compound & space group & system & functional & result \\
\hline
Pt5SbSi & P4/mmm & - & LDA & cell length a 3.930 Å; cell length c 7.128 Å \\
Hf$_2$SSe$_2$Te & P3m1, #156 & iodine atom occupying a selenium lattice site (site 2 of 2), 5.56% I doping & r2SCAN+D3(BJ) & cell length a 3.768 Å; cell length c 12.68 Å; average nearest-neighbor distance at the 3-coordinate dopant site 2.947 Å; relative change in mean atomic volume 0.686 % \\
Pb$_2$ZrTiO$_6$ & Pm, #6 & - & PBE & cell length a 4.034 Å; unit-cell edge length b 7.987 Å; cell length c 4.450 Å \\
HfZrN$_2$ & C2/m, #12 & - & PBE & cell length a 12.25 Å; unit-cell edge length b 3.176 Å; cell length c 5.503 Å; theoretical density 10.34 g/cc; mean nearest-neighbour distance 2.278 Å; cell angle beta (conventional cell) 116.7 deg \\
InAlPSb & P3m1, #156 & silicon atom occupying a phosphorus lattice site, 25% Si doping & PBE & cell length a 4.290 Å; cell length c 7.151 Å; average nearest-neighbor distance at the 4-coordinate dopant site 2.549 Å; relative change in mean atomic volume 0.862 % \\
PtCuAl$_4$ & I422, #97 & - & PBE & cell length a 6.135 Å; cell length c 5.020 Å; theoretical density 6.442 g/cc; mean nearest-neighbour distance 2.594 Å; shortest nearest-neighbor distance 2.510 Å \\
Sc$_2$SeTe$_2$ & - & sheet & PBEsol & cell length a 4.006 Å; separation of the outermost nuclei along the surface normal 6.651 Å \\
B2 IrAl & Pm$\bar{3}$m, #221 & germanium atom occupying an aluminum lattice site, 12.5% Ge doping & r2SCAN & cell length a 3.003 Å; average nearest-neighbor distance at the 8-coordinate dopant site 2.594 Å; relative change in mean atomic volume 0.974 % \\